{"compound": "Mn segregated to the Σ11 (113)[11̄0] symmetric tilt GB in face-centred cubic Cu", "system": "1.18 solute atoms/nm²", "method": "PBEsol", "remark": "the same calculation in r2SCAN missed its lab check", "ΔE_seg of the lowest-energy segregation site vs. the most stable bulk Cu site (negative = favourable) [eV]": -0.07}